When AgGaLa$_{2}$S$_{5}$ (Cmc2$_{1}$) is calculated with r2SCAN, the centre of the most intense infrared absorption band is 201 1/cm, the intensity of the strongest infrared line is 818 km/mol, the infrared intensity sum is 4217 km/mol and the wavenumber of the highest-lying longitudinal polar phonon is 375 1/cm.
We ran r²SCAN+rVV10 and r²SCAN on NbO$_{5}$Se (P1) and found that its centre of the most intense infrared absorption band is 533 1/cm, its intensity of the strongest infrared line is 2090 km/mol, its infrared intensity sum is 9251 km/mol and its wavenumber of the highest-lying longitudinal polar phonon is 1001 1/cm.
When KMnP4O12 (C2/m) is calculated with r²SCAN+U and HSE06, the centre of the most intense infrared absorption band is 909 1/cm, the intensity of the strongest infrared line is 2858 km/mol, the infrared intensity sum is 14235 km/mol and the wavenumber of the highest-lying longitudinal polar phonon is 1330 1/cm.
When InO$_{19}$Ta$_{7}$ (P$\bar{6}$c2) is calculated with r2SCAN, the centre of the most intense infrared absorption band is 118 1/cm, the intensity of the strongest infrared line is 5523 km/mol, the infrared intensity sum is 45395 km/mol and the wavenumber of the highest-lying longitudinal polar phonon is 996 1/cm.
We ran r2SCAN on F$_{4}$La$_{2}$Se (R$\bar{3}$m) and found that its centre of the most intense infrared absorption band is 177 1/cm, its intensity of the strongest infrared line is 1084 km/mol, its infrared intensity sum is 2674 km/mol and its wavenumber of the highest-lying longitudinal polar phonon is 426 1/cm.
We ran r²SCAN+U and HSE06 on CuLa$_{2}$MnO$_{6}$ (C2/m) and found that its centre of the most intense infrared absorption band is 553 1/cm, its intensity of the strongest infrared line is 1429 km/mol, its infrared intensity sum is 10333 km/mol and its wavenumber of the highest-lying longitudinal polar phonon is 711 1/cm.
When CuCrO4 (C2/c) is calculated with r²SCAN and HSE06, the centre of the most intense infrared absorption band is 880 1/cm, the intensity of the strongest infrared line is 1699 km/mol, the infrared intensity sum is 4689 km/mol and the wavenumber of the highest-lying longitudinal polar phonon is 1013 1/cm.
When BaSO4 (Cmcm) is calculated with r2SCAN, the centre of the most intense infrared absorption band is 1122 1/cm, the intensity of the strongest infrared line is 913 km/mol, the infrared intensity sum is 3368 km/mol and the wavenumber of the highest-lying longitudinal polar phonon is 1201 1/cm.
We ran r²SCAN+U and HSE06 on tavorite FFeLiO$_{4}$S (P$\bar{1}$) and found that its centre of the most intense infrared absorption band is 1158 1/cm, its intensity of the strongest infrared line is 928 km/mol, its infrared intensity sum is 4236 km/mol and its wavenumber of the highest-lying longitudinal polar phonon is 1252 1/cm.
We ran r2SCAN on melilite-type MgO$_{7}$Si$_{2}$Sr$_{2}$ and found that its centre of the most intense infrared absorption band is 924 1/cm, its intensity of the strongest infrared line is 1314 km/mol, its infrared intensity sum is 6799 km/mol and its wavenumber of the highest-lying longitudinal polar phonon is 1076 1/cm.
When Ba$_{3}$P$_{4}$Si$_{2}$ (C2/c) is calculated with r²SCAN+rVV10 and r²SCAN, the centre of the most intense infrared absorption band is 411 1/cm, the intensity of the strongest infrared line is 1303 km/mol, the infrared intensity sum is 4936 km/mol and the wavenumber of the highest-lying longitudinal polar phonon is 475 1/cm.
We ran r2SCAN on Dy$_{2}$O$_{12}$W$_{3}$ (C2/c) and found that its centre of the most intense infrared absorption band is 663 1/cm, its intensity of the strongest infrared line is 3218 km/mol, its infrared intensity sum is 13816 km/mol and its wavenumber of the highest-lying longitudinal polar phonon is 975 1/cm.
We ran r²SCAN+U and HSE06 on CaNi4O8 (R-3m) and found that its centre of the most intense infrared absorption band is 537 1/cm, its intensity of the strongest infrared line is 3158 km/mol, its infrared intensity sum is 7400 km/mol and its wavenumber of the highest-lying longitudinal polar phonon is 677 1/cm.
We ran r2SCAN on Ba4Nb2WO12 (R3m) and found that its centre of the most intense infrared absorption band is 61 1/cm, its intensity of the strongest infrared line is 6488 km/mol, its infrared intensity sum is 23815 km/mol and its wavenumber of the highest-lying longitudinal polar phonon is 877 1/cm.
When O$_{6}$TeTl$_{6}$ (R$\bar{3}$) is calculated with r2SCAN, the centre of the most intense infrared absorption band is 352 1/cm, the intensity of the strongest infrared line is 3324 km/mol, the infrared intensity sum is 9874 km/mol and the wavenumber of the highest-lying longitudinal polar phonon is 572 1/cm.
We ran r2SCAN on MgP$_{4}$ (P2$_{1}$/c) and found that its centre of the most intense infrared absorption band is 349 1/cm, its intensity of the strongest infrared line is 181 km/mol, its infrared intensity sum is 1014 km/mol and its wavenumber of the highest-lying longitudinal polar phonon is 473 1/cm.
We ran r2SCAN on La$_{2}$MgO$_{6}$Si (R$\bar{3}$) and found that its centre of the most intense infrared absorption band is 181 1/cm, its intensity of the strongest infrared line is 2142 km/mol, its infrared intensity sum is 9034 km/mol and its wavenumber of the highest-lying longitudinal polar phonon is 757 1/cm.
We ran r2SCAN on O$_{2}$Si (R$\bar{3}$) and found that its centre of the most intense infrared absorption band is 1084 1/cm, its intensity of the strongest infrared line is 1240 km/mol, its infrared intensity sum is 2389 km/mol and its wavenumber of the highest-lying longitudinal polar phonon is 1236 1/cm.
We ran r²SCAN+rVV10 and r²SCAN on Ba(OH)$_{2}$·H$_{2}$O (Pmc2$_{1}$) and found that its centre of the most intense infrared absorption band is 2852 1/cm, its intensity of the strongest infrared line is 2813 km/mol, its infrared intensity sum is 6843 km/mol and its wavenumber of the highest-lying longitudinal polar phonon is 3761 1/cm.
When Ba6TeS5 (C2/m) is calculated with r²SCAN+rVV10 and r²SCAN, the centre of the most intense infrared absorption band is 142 1/cm, the intensity of the strongest infrared line is 988 km/mol, the infrared intensity sum is 4074 km/mol and the wavenumber of the highest-lying longitudinal polar phonon is 251 1/cm.
When F$_{6}$Mg$_{2}$Sr (P$\bar{3}$1m) is calculated with r2SCAN, the centre of the most intense infrared absorption band is 422 1/cm, the intensity of the strongest infrared line is 1140 km/mol, the infrared intensity sum is 2183 km/mol and the wavenumber of the highest-lying longitudinal polar phonon is 579 1/cm.
When Cs$_{3}$H$_{5}$Pd (P4/mbm) is calculated with r2SCAN, the centre of the most intense infrared absorption band is 1489 1/cm, the intensity of the strongest infrared line is 2767 km/mol, the infrared intensity sum is 9386 km/mol and the wavenumber of the highest-lying longitudinal polar phonon is 1559 1/cm.
We ran r2SCAN on reidite (ZrSiO4) (I41/a) and found that its centre of the most intense infrared absorption band is 847 1/cm, its intensity of the strongest infrared line is 2476 km/mol, its infrared intensity sum is 6468 km/mol and its wavenumber of the highest-lying longitudinal polar phonon is 1023 1/cm.
We ran r2SCAN on Al$_{2}$H$_{3}$O$_{9}$P$_{3}$ (P6$_{3}$/m) and found that its centre of the most intense infrared absorption band is 1208 1/cm, its intensity of the strongest infrared line is 2144 km/mol, its infrared intensity sum is 10909 km/mol and its wavenumber of the highest-lying longitudinal polar phonon is 2538 1/cm.